{"formula": "C3Si5", "sg": "Cmm2", "xc": "DFT-LDA", "density of states N(E) averaged over approximately E_F ± 0.2 eV [states/eV per atom]": 0.360}
{"formula": "NiPtV2Si2", "sg": "No. 160", "xc": "DFT (PBE)", "density of states N(E) averaged over approximately E_F ± 0.2 eV [states/eV per atom]": 0.913, "spin polarisation near the Fermi level [%]": 89.83, "highest spin magnetic moment among all atomic sites [Bohr magnetons]": 1.068}
{"formula": "Cu3InO2", "sg": "No. 166", "xc": "TPSS", "density of states N(E) averaged over approximately E_F ± 0.2 eV [states/eV per atom]": 0.086}
{"formula": "Ni2PdCoSi2Ge2", "sg": "No. 6", "xc": "r2SCAN meta-GGA", "density of states N(E) averaged over approximately E_F ± 0.2 eV [states/eV per atom]": 0.281}
{"formula": "VMoTe4", "sg": "No. 187", "case": "biaxial ε_∥ = -1.5%, (0001) plane", "xc": "DFT (PBEsol)", "remark": "doubtful", "density of states N(E) averaged over approximately E_F ± 0.2 eV [states/eV per atom]": 0.267, "spin polarisation near the Fermi level [%]": -15.25}
{"formula": "TaZrNbSe6", "sg": "No. 156", "xc": "r2SCAN meta-GGA", "density of states N(E) averaged over approximately E_F ± 0.2 eV [states/eV per atom]": 0.331}
{"formula": "Pt3Se4S2", "sg": "No. 146", "xc": "DFT (PBE)", "remark": "doubtful", "density of states N(E) averaged over approximately E_F ± 0.2 eV [states/eV per atom]": 0.169}
{"formula": "CuNiCo2", "sg": "No. 160", "xc": "r2SCAN meta-GGA", "density of states N(E) averaged over approximately E_F ± 0.2 eV [states/eV per atom]": 0.789, "mean magnitude of the group velocity on the Fermi surface [10⁵ m/s]": 3.628, "spin polarisation near the Fermi level [%]": -64.96, "highest spin magnetic moment among all atomic sites [Bohr magnetons]": 1.852}
{"formula": "Ni2YSi2", "sg": "No. 139", "case": "uniaxially strained by +2% along [001]", "xc": "DFT (PBEsol)", "density of states N(E) averaged over approximately E_F ± 0.2 eV [states/eV per atom]": 0.668, "energy difference ΔE with respect to the unstrained lattice [meV per atom]": 3.030, "uniaxial normal stress (compression negative) [GPa]": 2.922}
{"formula": "Sn4C3Ge", "sg": "No. 156", "case": "(11-20) plane strained biaxially by +1.5%, remaining dimensions unchanged", "xc": "PW91", "density of states N(E) averaged over approximately E_F ± 0.2 eV [states/eV per atom]": 0.256, "energy difference ΔE with respect to the unstrained lattice [meV per atom]": 5.216, "avg. in-plane stress (+ = tension) [GPa]": 2.835}
{"formula": "CuCo", "sg": "No. 194", "case": "biaxial ε_∥ = +1.5%, (0001) plane", "xc": "AM05", "density of states N(E) averaged over approximately E_F ± 0.2 eV [states/eV per atom]": 1.044, "mean magnitude of the group velocity on the Fermi surface [10⁵ m/s]": 3.026, "spin polarisation near the Fermi level [%]": -66.85, "highest spin magnetic moment among all atomic sites [Bohr magnetons]": 1.533}
{"formula": "Co4Al3", "sg": "No. 166", "case": "cell parameters taken from Fe3Co4", "xc": "DFT (PBEsol)", "density of states N(E) averaged over approximately E_F ± 0.2 eV [states/eV per atom]": 0.873, "spin polarisation near the Fermi level [%]": 2.38, "highest spin magnetic moment among all atomic sites [Bohr magnetons]": 0.595}